DFT results

At the r2SCAN level, the (11-3) facet of Ba₂Rh₂Pb (space group C2/c, no. 15) shows a work function of 2.6 eV.
According to the study of doping limits (r2SCAN, against HSE06's band edges), pyrochlore lanthanum stannate has a n-type doping limit below the conduction-band bottom of 0.11 eV and a p-type doping limit above the valence-band top of 0.99 eV.